DFT results

Within r2SCAN+rVV10, a Pca2_1 HfO₂ (011) slab in vacuum (8 cation layers) (polar axis along c, 1 O replaced by NH on each surface per 37 Å² cell) (remark: not checked against measurements; includes the effect of the field from its faces' net charge; it may have no barrier to the lower form; rough, as the bare film leaves this phase; only metastable) is found to have an energy change from the bare film (per O replaced by NH, taking up NH3 and giving off H2O, negative if favorable) of 1.884 eV.

a Pca2_1 ZrO₂ (001) slab in vacuum (6 cation layers) (c as the polar axis, each termination takes up 2 NH₃ per cell of area 27 Å², terminations named for their as-cleaved polarity) was studied in r2SCAN on r2SCAN+rVV10 geometries (remark: not checked against measurements; the film left that phase as it relaxed, and what it became depends on the search; rough, as the bare film leaves this phase), where its energy change from the bare film (per NH3 taken up, negative if favorable) equals -0.810 eV.

Within LDA on r2SCAN+rVV10 geometries, a Pca2_1 Hf₀.₅Zr₀.₅O₂ (011) slab in vacuum (8 cation layers) (polar axis c, Hf and Zr in alternate planes, at -3% biaxial strain, with 1 × (OH⁻ added on the positive face and H⁺ added on the negative face) per 35 Å² cell) (remark: not checked against measurements; rough, as the bare film leaves this phase) is found to have an energy change from the bare film (per pair of charges put on the faces, taking up H2O, negative if favorable) of -0.833 eV.